Simulation summary

intermetallic Y₂PdPt [Pmn2₁, No. 31] by DFT-r2SCAN → unscreened intraband plasma energy 3.67 eV, lowest bare plasma energy over all polarisations 3.04 eV, first (lowest) plasmon energy 11.60 eV, plasmonic figure of merit −ε′/ε″ at 633 nm 0.02, solar absorptance of an opaque sample 44 %, T_vis of a 10 nm film 33 %
intermetallic MgPd₄Ag [Cmmm, No. 65] by DFT-r2SCAN → unscreened intraband plasma energy 5.55 eV, lowest bare plasma energy over all polarisations 5.21 eV, plasmonic figure of merit −ε′/ε″ at 633 nm 0.46, solar absorptance of an opaque sample 34 %, T_vis of a 10 nm film 29 %, spectral width of the hyperbolic regime 0.00 eV
Sr2NiRhSn4 [Amm2] by DFT-r2SCAN → unscreened intraband plasma energy 4.29 eV, lowest bare plasma energy over all polarisations 3.58 eV, first (lowest) plasmon energy 12.75 eV, solar absorptance of an opaque sample 47 %, T_vis of a 10 nm film 35 %, spectral width of the hyperbolic regime 0.00 eV
intermetallic La₂Pt₃Al₄Sn [P4̄m2, No. 115] by DFT-r2SCAN → unscreened intraband plasma energy 3.98 eV, lowest bare plasma energy over all polarisations 2.21 eV, first (lowest) plasmon energy 14.51 eV, plasmonic figure of merit −ε′/ε″ at 633 nm 0.19, solar absorptance of an opaque sample 41 %, T_vis of a 10 nm film 30 %